Calculated properties

With HSE06 hybrid DFT, we obtain for Cu on Zr's site in monoclinic ZrO2 [P21/c] (charge +2, spin 3/2, about C1 symmetry, nucleus: O with 3 Zr at 2.19 to 2.27 Å, 6.23 Å from the atom with the most spin) (remark: a lower, rearranged state exists; the ground state is unsure) a net p-electron spin within the atom's projector augmented-wave sphere of 0.651 electrons.